Calculations on the neutral V(N) defect (site 1 of 8) in monoclinic GeN8Si4Sn (space group No. 6) (supercell size: 28 atoms) with GGA-PBEsol yield a total magnetic moment per cell of 0.958 μ_B and a largest on-site spin moment of 0.134 μ_B.
With LDA, we obtain for P substituting for C in C (space group Fmmm) (1 in 48) (remark: doubtful: the moment doesn't fit the electron count, so bands are partly filled on this k-mesh) a total magnetic moment per cell of 0.505 μ_B and a largest on-site spin moment of 0.039 μ_B.
With LDA, we obtain for a neutral Mg vacancy in MgZnSi2N4 (space group Pc) (32-atom cell) a total magnetic moment per cell of 1.969 μ_B and a largest on-site spin moment of 0.384 μ_B.
With GGA-PBEsol, we obtain for In substituting for Si in B20 CoSi (space group P213) (1 in 16) (remark: doubtful) a total magnetic moment per cell of 0.310 μ_B and a largest on-site spin moment of 0.030 μ_B.
Calculations on the In(Pb) defect in orthorhombic lead(II) titanate (PbTiO3) (space group No. 35) (+1% equibiaxial strain parallel to (110), In doping level 25%) with GGA-PBE yield a total magnetic moment per cell of 0.999 μ_B.
Calculations on a neutral Mo-on-Se antisite (site 1 of 4) in W3MoSe8 (space group Pmm2) (24-atom cell) with LDA yield a total magnetic moment per cell of 2 μ_B and a largest on-site spin moment of 1.304 μ_B.
With GGA-PBE, we obtain for the Mn(Hg) defect (next to 1 Se and 3 Te) in trigonal Hg2SeTe (space group No. 156) (1 out of 18) (remark: doubtful: the moment doesn't fit the electron count, so bands are partly filled on this k-mesh) a total magnetic moment per cell of 4.752 μ_B and a largest on-site spin moment of 4.092 μ_B.
Calculations on Ge substituting for Al in YAlO3 (space group R32) (1 in 8) with r²SCAN yield a total magnetic moment per cell of 1 μ_B and a largest on-site spin moment of 0.187 μ_B.
Calculations on a neutral Cl vacancy in Na3Cl2Br (space group I4/mmm) (30-atom cell) with GGA-PBEsol yield a total magnetic moment per cell of 1.001 μ_B and a largest on-site spin moment of 0.017 μ_B.
With GGA-PBEsol, we obtain for the Se(N) defect in cubic aluminium nitride (space group No. 216) (1 out of 16) (remark: doubtful) a total magnetic moment per cell of 0.341 μ_B and a largest on-site spin moment of 0.003 μ_B.
Calculations on the In(Sn) defect (site 2 of 3) in monoclinic O5SnW (space group No. 8) (1 out of 6) with r2SCAN+D3(BJ) yield a total magnetic moment per cell of 1 μ_B and a largest on-site spin moment of 0.827 μ_B.
Calculations on the P(S) defect in rhombohedral calcium monosulfide (CaS) (space group No. 166) (+1.2% (111) epitaxial strain, dopant fraction 1/16) with GGA-PBEsol yield a total magnetic moment per cell of 1 μ_B and a largest on-site spin moment of 0.550 μ_B.
With GGA-PBE, we obtain for the neutral V(B) defect in tetragonal boron monophosphide (BP) (space group No. 119) (biaxial ε∥ = +1.5% on (001), 32 atoms/cell) (remark: doubtful: the moment doesn't fit the electron count, so bands are partly filled on this k-mesh) a total magnetic moment per cell of 1.667 μ_B and a largest on-site spin moment of 0.103 μ_B.
With r2SCAN+rVV10, we obtain for the Fe(W) defect (next to 6 S) in trigonal S3SeW2 (space group No. 156) (+1% (0001) epitaxial strain, dopant fraction 1/8) (remark: doubtful: the moment doesn't fit the electron count, so bands are partly filled on this k-mesh) a total magnetic moment per cell of 2.124 μ_B and a largest on-site spin moment of 2.609 μ_B.
With r²SCAN, we obtain for the neutral V(Ta) defect in rhombohedral LiNaNbO6Ta (space group No. 146) (supercell size: 40 atoms) a total magnetic moment per cell of 5 μ_B and a largest on-site spin moment of 1.005 μ_B.
With GGA-PBE, we obtain for the neutral V(F) defect in tetragonal ClF2La2Sb (space group No. 99) (supercell size: 24 atoms) a total magnetic moment per cell of 1 μ_B and a largest on-site spin moment of 0.061 μ_B.